Calculated properties

Crystal, Symmetry, System, Functional, a-axis length [angstrom], Cell parameter along the c axis [angstrom], D_calc [g/cc], Average nearest-neighbour interatomic distance [angstrom], Shortest P nearest-neighbour distance [angstrom], Distance from P to its farthest first-shell neighbor [angstrom], observed
tetragonal niobium monophosphide, I4_1md, "(001) biaxial strain, ε = +0.75%", DFT (PBEsol), 3.344, 11.20, 6.569, 2.521, 2.521, 2.535, "unstrained NbP (tetragonal, I41md): density = 6.5 g/cm³ (298 K); unstrained NbP (β, I41md): a = 3.34, c = 11.408 Å"